## diffusion of the Si self-interstitial along the (103)[010] symmetric tilt grain boundary in C11b WSi2
r²SCAN results
remark: not checked against measurements
defect formation energy at the boundary minus that of the same defect in bulk WSi$_2$: -1.06 eV